Simulation summary

When hydroxylated m-HfO₂(-111) (2.3 terminal and 2.3 bridging OH nm⁻²) after exchange of 0.8 OH nm⁻² for Br (1.31 nm² cell) is calculated with r2SCAN+rVV10, the mean QTAIM (Bader) atomic charge of added Br bonded to 1 Hf is -0.72 e and the mean bonded Br-Hf interatomic distance, added Br attached to 1 Hf is 2.759 Å.
We ran r2SCAN+rVV10 on Si(111):H with one H on every top-layer Si atom, after uptake of 0.9 HF per nm² (1.15 nm² cell) (remark: a rebuilt layer, which a real surface needn't reach) and found that its mean QTAIM (Bader) atomic charge of added H bonded to 1 Si is -0.68 e and its mean bonded H-Si interatomic distance, added H attached to 1 Si is 1.506 Å.
When pristine rutile TiO₂(110) after adsorption of 3.5 HBr/nm² (1.15 nm² cell) is calculated with r2SCAN+rVV10 (remark: sensitive to the slab's thickness), the mean QTAIM (Bader) atomic charge of added Br bonded to 1 Ti is -0.53 e and the mean bonded Br-Ti interatomic distance, added Br attached to 1 Ti is 2.456 Å.
When a rearranged form of amorphous Al2O3 with OH, after adsorbing 5.4 HCl per nm² (1.11 nm² cell) is calculated with r2SCAN+rVV10 (remark: a rebuilt layer, which a real surface needn't reach; one patch of a glass that a learned potential made), the mean QTAIM (Bader) atomic charge of added H bonded to 1 O is 0.62 e and the mean bonded H-O interatomic distance, added H attached to 1 O is 0.984 Å.
We ran r2SCAN+rVV10 on the initially clean β-Si₃N₄(10-10) surface after adsorption of 2.3 HCl molecules per nm² (1.32 nm² cell) (remark: a rebuilt layer, which a real surface needn't reach) and found that its mean QTAIM (Bader) atomic charge of added H bonded to 1 N is 0.44 e and its mean bonded H-N interatomic distance, added H attached to 1 N is 1.016 Å.
We ran r2SCAN+rVV10 on α-cristobalite SiO2(101) with 4.9 single silanols per nm², after adsorbing 0.6 HCl per nm² (1.63 nm² cell) and found that its mean QTAIM (Bader) atomic charge of added H bonded to 1 O is 0.58 e and its mean bonded H-O interatomic distance, added H attached to 1 O is 0.961 Å.